Calculated properties

formula	space group	experiment	theory	result
CuMnF4	P2/c	-	r2SCAN+U	volume 13 Å³/atom
BiOF	Pnma	BiOF (P4/nmm): band gap = 3.6 eV (approximate value)	HSE06	calculated band gap 4.7 eV
Zr3Rh2IrBi3	Cc	-	HSE06	calculated band gap 1.5 eV
MnRhGe	P-62m	-	r2SCAN	largest atomic moment 3.91 μB; size of the spin polarisation at Fermi level 29 %; lead of parallel spins over the best other order 55.1 meV per magnetic atom